Computed values

AlHSe (P21/m) / r2SCAN+rVV10 / energy above competing phases 0 meV/atom
Ca2MoO4 (C2/m), element: Li / DFT-r2SCAN / largest strain on filling it with Li 2.0 % / mean voltage of filling it with Li 1.14 V / capacity on filling it with Li 108 mAh/g
Cu3PtTe2I3 (P-3m1) / DFT-HSE06 / calculated band gap 0.56 eV
monoclinic ordered CsSn0.5Ge0.5Br3 (Pm) / r2SCAN+rVV10 / volume 36.4 Å³ per atom